{"compound": "ordered In0.4Al0.6P0.8Sb0.2", "space_group": "R3m, rhombohedral", "method": "r2SCAN+D3(BJ)", "V/N [Å3/atom]": 23.9}
{"compound": "Cs2RbWF6", "space_group": "Fm-3m", "method": "r2SCAN+D3(BJ)+SOC", "V/N [Å3/atom]": 20.5}